Simulation summary

With ωB97M-V/SMD//B3LYP-D4 with no outer waters and a literature proton hydration energy, we obtain for the aqueous equilibrium [Al(C2H7O7P2)(H2O)4]²⁺ + H2O ⇌ [Al(C2H6O7P2)(H2O)5]⁺ + H⁺ (ligand, in any protonation state: 1-hydroxyethane-1,1-diphosphonate) (remark: this method missed its lab check; the method's mean absolute error on like measurements is 4.1 log units) a −log₁₀ K_a (T = 25 °C) of -4.4 and a standard-state reaction Gibbs free energy (25 °C) of -25.2 kJ mol⁻¹. Calculations on the I_{Ge} defect in zinc-blende GeSi with DD-RSH-CAM (remark: a charge may not be stable) yield a ZPL energy for electron capture by the +2 charge state of 0.75 eV, a relaxation energy E_rel (electron capture, initial charge +2) of 0.03 eV, an emission maximum assuming radiative electron capture by a center of charge +2 of 0.72 eV and a 300 K emission peak width (FWHM) for capture of a CBM electron by the +2 charge state of 0.10 eV. Calculations on CO on clean Rh(111) (coverage 1.01 per nm², intact) with rev-vdW-DF2 (remark: the same calculation in r2SCAN+rVV10 missed its lab check) yield an adsorption energy (negative if bound) of -2.08 eV. Calculations on a supported Sn_5 cluster on bare α-Al2O3(0001) (lowest form found, unreacted with the surface) with r2SCAN+rVV10 (remark: this method missed its lab check; the flat form isn't level) yield an energy gain per atom on clustering of isolated adatoms (positive if clustering is favorable) of 1.10 eV, an E_detach (one atom to an isolated adatom) of 1.15 eV, a per-atom atomisation energy of the adsorbed cluster into gas-phase atoms, leaving the clean slab of 3.02 eV and an E_3 + E_2 − E_N (adsorbed clusters, N the total number of atoms) of 1.47 eV. With B2GP-PLYP-D3(BJ)//ωB97X-D3(BJ), we obtain for gaseous FeCpMe(CO)⁻ (doublet, anion of: carbonyl(cyclopentadienyl)(methyl)iron) (remark: spin-contaminated) a quartet–doublet electronic energy gap (E_Q − E_D) of 0.01 eV. With transition-state theory on r2SCAN+rVV10, we obtain for a single H adatom on Mo(110) (remark: this method missed its lab check on barriers) a rate constant k_hop(25 °C) per path, second easiest direction of 1.3e+10 s⁻¹, a rate constant k_hop(100 °C) per path, second easiest direction of 5.4e+10 s⁻¹, a rate constant k_hop(250 °C) per path, second easiest direction of 2.8e+11 s⁻¹ and a rate constant k_hop(400 °C) per path, second easiest direction of 6.9e+11 s⁻¹. With r2SCAN on r2SCAN+rVV10 geometries, we obtain for intact adsorbed BCl3 on surface-hydroxylated m-HfO2(-111) (2.3 OH_t and 2.3 OH_br per nm²) (coverage 0.76 per nm²) (remark: a bond of the surface opens) a change in the vacuum energy level from the adsorbate-free to the adsorbate-covered surface of 0.44 eV. With ωB97M-V//ωB97X-D3(BJ), we obtain for the gas-phase ion-pair formation e⁻ + PtOCl → PtCl⁺ + O⁻ + e⁻ (remark: not checked against measurements; unsure, as CCSD(T) disagrees; a ground state's spin is unsure; spin-contaminated) a thermochemical threshold at 0 K of 11.70 eV. With transition-state theory on ωB97M-V//r2SCAN+rVV10, we obtain for the reaction SiH2Cl2(g) → SiHCl2* + H* (dissociative adsorption; SiHCl2 goes to the C atom and H to the Si atom) at an atom of a step's edge and a top atom bonded to it (bare C and bare Si) on otherwise H-terminated 4H-SiC(0001) with bilayer steps (2.62 nm² cell) (remark: r2SCAN+rVV10 missed its lab check on barriers) a log10 of the reaction rate per free site in s⁻¹ from the gas at 1 Torr and 1100 °C of 2.1, a log10 of the reaction rate per free site in s⁻¹ from the gas at 1 Torr and 1350 °C of 2.1, a log10 of the reaction rate per free site in s⁻¹ from the gas at 1 Torr and 1600 °C of 2.0, a log10 of the surface reaction rate constant in s⁻¹, starting from the adsorbed state, at 1100 °C of 10.5, a log10 of the surface reaction rate constant in s⁻¹, starting from the adsorbed state, at 1350 °C of 10.7 and a log10 of the surface reaction rate constant in s⁻¹, starting from the adsorbed state, at 1600 °C of 10.9. With HSE06 ΔSCF on r2SCAN+rVV10 geometries, we obtain for a C atom (in CH3; bonded to 3 H, and to Si of the surface) of reacted GaMe3 (split into C2H6Ga (on O) and CH3 (on Si)) on dried amorphous SiO2, with strained, exposed Si and 1.4 free OH per nm² (coverage 0.69 per nm²) (remark: not checked against measurements; one small patch, and a learned potential made the glass; the surface is metastable, as it has a lower form; other products may be lower) a C 1s binding energy shift with respect to C bound to 3 H and one Ga in gaseous trimethylgallium of 0.74 eV. With transition-state theory on HSE06-D3(BJ)//r2SCAN+rVV10, we obtain for the etch step (*O)(*Si)(*SiCl)SiCl + HCl(g) → (*Si)(*SiCl)SiCl2···*OH (HCl adding across the Si-O back bond; O inserted in one of its back bonds) on (2×1) Si(100) with one chlorine atom chemisorbed on each atom of the surface dimers (1.18 nm² cell) (remark: r2SCAN+rVV10 missed its lab check on barriers) a log10 of the reaction rate per free site in s⁻¹ from the gas phase at 1 Torr and 25 °C of -18.2, a log10 of the reaction rate per free site in s⁻¹ from the gas phase at 1 Torr and 250 °C of -9.4, a log10 of the reaction rate per free site in s⁻¹ from the gas phase at 1 Torr and 600 °C of -4.5, a log10 k (k in s⁻¹, reaction from the adsorbed state, 25 °C) of -12.2 and a log10 k (k in s⁻¹, reaction from the adsorbed state, 250 °C) of -2.4. Calculations on the bond scission of adsorbed SiBr2CH3 that gives CH3* and SiBr2* on Si-terminated MoSi2(112) with the tetragonal crystal structure with optB88-vdW//rev-vdW-DF2 (remark: not checked against measurements) yield a Δ_rE for separately adsorbed species of -0.11 eV.